First-principles data

Si(001)-(2×1) with all other surface sites capped by Br, reaction SiHCl3(g) → SiHCl2* + Cl* (dissociative adsorption) at the two atoms of one dimer (bare Si and bare Si), 2.36 nm² simulation cell by r²SCAN+rVV10 (remark: not checked against measurements) => E_ads before reaction (negative = bound) -0.58 eV, reaction energy from separated reactants to product -1.99 eV